am-InGaZnO₄, Zn atom (bonded to 4 O; 3.26 Å from the defect) at interstitial H (charge -1; as H on metal; nearest metals Ga at 1.6 Å, Ga at 2.1 Å, Zn at 3.3 Å, In at 3.3 Å and Ga at 3.3 Å) | LAK on r2SCAN geometries (remark: such values missed their lab check; a learned potential made the glass; usually not the lowest form at this charge) | zinc-67 quadrupolar coupling C_Q: -18.9 MHz
amorphous indium gallium zinc oxide with an atomic ratio of In:Ga:Zn = 2:2:1, Zn atom (bonded to 4 O and 1 H; to 5 O without the defect; 1.85 Å from the defect) at interstitial H (charge -1; as H on metal; nearest metals Ga at 1.8 Å, Zn at 1.9 Å, In at 2.0 Å, Ga at 3.3 Å and Zn at 3.7 Å) | HSE06 on r2SCAN geometries (remark: such values missed their lab check; a learned potential made the glass; usually not the lowest form at this charge) | zinc-67 quadrupolar coupling C_Q: 21.9 MHz
amorphous indium gallium zinc oxide with an atomic ratio of In:Ga:Zn = 1:1:2, Zn atom (neighbours O at 1.92, 1.93 and 2.04 Å; H at 1.70 Å; nearest metal Zn at 2.94 Å; 1.7 Å from the defect) at an O vacancy holding two H (charge 0; as two H on metals; the missing O was bonded to 2 In and 2 Zn; nearest metals Zn at 2.1 Å, Zn at 2.2 Å, In at 2.2 Å, In at 2.5 Å and Zn at 3.5 Å) | r²SCAN (remark: such values missed their lab check; a learned potential made the glass) | zinc-67 quadrupolar coupling C_Q: 14.5 MHz | asymmetry parameter η of the electric field gradient tensor: 0.57
amorphous indium zinc oxide with an atomic In:Zn ratio of 1:3, Zn atom (bonded to 4 O; 3.02 Å from the defect) at interstitial H (charge +1; as a hydroxyl; nearest metals Zn at 2.4 Å, Zn at 2.4 Å, Zn at 2.5 Å, Zn at 2.9 Å and Zn at 2.9 Å) | HSE06 on r2SCAN geometries (remark: such values missed their lab check; a learned potential made the glass) | zinc-67 quadrupolar coupling C_Q: 20.7 MHz
amorphous In-Zn oxide (In:Zn = 2:1), Zn atom (neighbours O at 1.92, 1.96 and 1.97 Å; H at 1.72 Å; nearest metal In at 3.05 Å; 1.72 Å from the defect) at interstitial H (charge -1; as H on metal; nearest metals Zn at 1.7 Å, In at 1.8 Å, Zn at 3.0 Å, In at 3.2 Å and In at 3.3 Å) | HSE06 on r2SCAN geometries (remark: such values missed their lab check; a learned potential made the glass; usually not the lowest form at this charge) | zinc-67 quadrupolar coupling C_Q: -20.6 MHz | asymmetry parameter η of the electric field gradient tensor: 0.63
amorphous In-Ga-Zn oxide (In:Ga:Zn = 1:3:6), Zn atom (bonded to 5 O; 3.74 Å from the defect) at an O vacancy (charge +2; the missing O was bonded to 2 Ga and 1 Zn; nearest metals Ga at 1.8 Å, Zn at 2.0 Å, Ga at 2.7 Å, Zn at 3.0 Å and Zn at 3.5 Å) | r²SCAN (remark: such values missed their lab check; a learned potential made the glass; includes a lasting rearrangement of the glass) | zinc-67 quadrupolar coupling C_Q: 32.0 MHz | asymmetry parameter η of the electric field gradient tensor: 0.31
amorphous gallium zinc oxide with an atomic Ga:Zn ratio of 1:5, Zn atom (bonded to 3 O; to 4 O without the defect; 2.53 Å from the defect) at an O vacancy (charge +2; the missing O was bonded to 1 Ga and 2 Zn; nearest metals Zn at 2.0 Å, Ga at 2.0 Å, Zn at 2.5 Å, Zn at 3.2 Å and Ga at 3.2 Å) | LAK on r2SCAN geometries (remark: such values missed their lab check; a learned potential made the glass) | zinc-67 quadrupolar coupling C_Q: 55.9 MHz
amorphous indium zinc oxide with an atomic In:Zn ratio of 1:5, Zn atom (bonded to 4 O at 1.94 to 2.08 Å), defect-free, quenched sample 1 | LAK on r2SCAN geometries (remark: such values missed their lab check; a learned potential made the glass) | zinc-67 quadrupolar coupling C_Q: -18.3 MHz
amorphous indium gallium zinc oxide with an atomic ratio of In:Ga:Zn = 2:1:3, Zn atom (bonded to 4 O; 3.81 Å from the defect) at an O vacancy (charge 0; the missing O was bonded to 1 In, 2 Ga and 1 Zn; nearest metals Ga at 1.5 Å, In at 1.9 Å, Zn at 2.0 Å, Ga at 2.4 Å and In at 3.2 Å) | r²SCAN (remark: such values missed their lab check; a learned potential made the glass; the sign means little, as η is near 1) | zinc-67 quadrupolar coupling C_Q: -14.2 MHz | asymmetry parameter η of the electric field gradient tensor: 0.90
amorphous In-Ga-Zn oxide (In:Ga:Zn = 1:2:1), Zn atom (bonded to 4 O; 3.41 Å from the defect) at an O vacancy (charge +2; the missing O was bonded to 1 In and 2 Ga; nearest metals In at 1.8 Å, Ga at 2.1 Å, Ga at 2.9 Å, Zn at 3.2 Å and Ga at 3.3 Å) | HSE06 on r2SCAN geometries (remark: such values missed their lab check; a learned potential made the glass) | zinc-67 quadrupolar coupling C_Q: 16.9 MHz
amorphous indium gallium zinc oxide with an atomic ratio of In:Ga:Zn = 1:1:4, Zn atom (bonded to 4 O; 3.91 Å from the defect) at an O vacancy holding one H (charge +1; as H on metal; the missing O was bonded to 4 Zn; nearest metals Zn at 1.9 Å, Zn at 2.1 Å, Zn at 2.4 Å, Zn at 2.8 Å and Zn at 2.9 Å) | HSE06 on r2SCAN geometries (remark: such values missed their lab check; a learned potential made the glass) | zinc-67 quadrupolar coupling C_Q: -13.5 MHz
amorphous indium gallium zinc oxide with an atomic ratio of In:Ga:Zn = 3:1:2, Zn atom (bonded to 4 O; 3.98 Å from the defect) at an O vacancy (charge 0; the missing O was bonded to 2 In and 1 Ga; nearest metals In at 1.7 Å, In at 1.9 Å, Ga at 2.3 Å, In at 3.3 Å and In at 3.7 Å) | r²SCAN (remark: such values missed their lab check; a learned potential made the glass; it may ionize in a larger cell) | zinc-67 quadrupolar coupling C_Q: -22.2 MHz | asymmetry parameter η of the electric field gradient tensor: 0.72
amorphous gallium zinc oxide with an atomic Ga:Zn ratio of 1:2, Zn atom (bonded to 4 O; 2.49 Å from the defect) at interstitial H (charge -1; as a hydroxyl; nearest metals Zn at 2.4 Å, Ga at 2.5 Å, Zn at 2.5 Å, Zn at 2.5 Å and Ga at 3.0 Å) | HSE06 on r2SCAN geometries (remark: such values missed their lab check; a learned potential made the glass; metals trap two of the electrons, and in HSE06 such forms are almost never as stable as charge +1) | zinc-67 quadrupolar coupling C_Q: 21.8 MHz
amorphous In-Ga-Zn oxide (In:Ga:Zn = 4:1:1), Zn atom (bonded to 5 O; to 4 O without the defect; 2.64 Å from the defect) at interstitial H (charge -1; as a hydroxyl; nearest metals In at 2.5 Å, Zn at 2.6 Å, In at 2.7 Å, In at 2.7 Å and In at 3.0 Å) | HSE06 on r2SCAN geometries (remark: such values missed their lab check; a learned potential made the glass; it may ionize in a larger cell; metals trap two of the electrons, and in HSE06 such forms are almost never as stable as charge +1) | zinc-67 quadrupolar coupling C_Q: -24.6 MHz
amorphous In-Ga-Zn oxide (In:Ga:Zn = 4:2:3), Zn atom (bonded to 4 O; 2.77 Å from the defect) at an O vacancy holding two H (charge +2; as one H on metal and a hydroxyl; the missing O was bonded to 3 In; nearest metals In at 2.1 Å, In at 2.5 Å, Zn at 2.8 Å, In at 2.9 Å and Zn at 3.4 Å) | HSE06 on r2SCAN geometries (remark: such values missed their lab check; a learned potential made the glass) | zinc-67 quadrupolar coupling C_Q: 30.1 MHz
amorphous indium gallium zinc oxide with an atomic ratio of In:Ga:Zn = 5:1:6, Zn atom (bonded to 4 O; 2.59 Å from the defect) at interstitial H (charge -1; as a hydroxyl; nearest metals Zn at 2.1 Å, In at 2.4 Å, Zn at 2.5 Å, Zn at 2.6 Å and Zn at 2.9 Å) | r²SCAN (remark: such values missed their lab check; a learned potential made the glass; the structure isn't a minimum in HSE06; it may ionize in a larger cell; metals trap two of the electrons, and in HSE06 such forms are almost never as stable as charge +1; includes a lasting rearrangement of the glass) | zinc-67 quadrupolar coupling C_Q: -24.6 MHz | asymmetry parameter η of the electric field gradient tensor: 0.58
amorphous In-Ga-Zn oxide (In:Ga:Zn = 3:1:1), Zn atom (bonded to 4 O; 2.75 Å from the defect) at an O vacancy (charge 0; the missing O was bonded to 2 In and 1 Zn; nearest metals In at 1.3 Å, In at 2.2 Å, Zn at 2.8 Å, Ga at 3.2 Å and In at 3.5 Å) | r²SCAN (remark: such values missed their lab check; a learned potential made the glass; includes a lasting rearrangement of the glass) | zinc-67 quadrupolar coupling C_Q: -27.4 MHz | asymmetry parameter η of the electric field gradient tensor: 0.24
amorphous indium gallium zinc oxide with an atomic ratio of In:Ga:Zn = 2:1:1, Zn atom (bonded to 4 O; 3.43 Å from the defect) at an O vacancy holding one H (charge -1; as H on metal; the missing O was bonded to 3 In and 1 Zn; nearest metals Zn at 1.8 Å, In at 2.2 Å, In at 2.7 Å, In at 2.8 Å and In at 3.4 Å) | LAK on r2SCAN geometries (remark: such values missed their lab check; a learned potential made the glass; it may ionize in a larger cell; metals trap two of the electrons, and in HSE06 such forms are almost never as stable as charge +1) | zinc-67 quadrupolar coupling C_Q: 25.2 MHz
amorphous indium gallium zinc oxide with an atomic ratio of In:Ga:Zn = 1:3:2, Zn atom (bonded to 4 O at 1.92 to 2.15 Å), defect-free, quenched sample 1 | LAK on r2SCAN geometries (remark: such values missed their lab check; a learned potential made the glass) | zinc-67 quadrupolar coupling C_Q: 22.8 MHz
amorphous indium zinc oxide with an atomic In:Zn ratio of 1:1, Zn atom (neighbours O at 1.84, 1.87 and 1.91 Å; nearest metal Zn at 3.02 Å; 3.52 Å from the defect) at interstitial H (charge +1; as a hydroxyl; nearest metals Zn at 2.3 Å, Zn at 2.5 Å, In at 2.6 Å, Zn at 2.9 Å and In at 2.9 Å) | LAK on r2SCAN geometries (remark: such values missed their lab check; a learned potential made the glass) | zinc-67 quadrupolar coupling C_Q: 52.7 MHz | asymmetry parameter η of the electric field gradient tensor: 0.40
amorphous indium gallium zinc oxide with an atomic ratio of In:Ga:Zn = 10:1:1, Zn atom (bonded to 5 O at 1.91 to 2.43 Å), defect-free, quenched sample 2 | LAK on r2SCAN geometries (remark: such values missed their lab check; a learned potential made the glass; the sign means little, as η is near 1) | zinc-67 quadrupolar coupling C_Q: 21.1 MHz
amorphous indium gallium zinc oxide with an atomic ratio of In:Ga:Zn = 5:1:3, Zn atom (bonded to 3 O; to 4 O without the defect; 2.26 Å from the defect) at an O vacancy holding one H (charge +1; as H on metal; the missing O was bonded to 1 Ga and 2 Zn; nearest metals Ga at 1.9 Å, Zn at 2.0 Å, Zn at 2.3 Å, In at 3.0 Å and Ga at 3.4 Å) | HSE06 on r2SCAN geometries (remark: such values missed their lab check; a learned potential made the glass; the sign means little, as η is near 1) | zinc-67 quadrupolar coupling C_Q: -45.7 MHz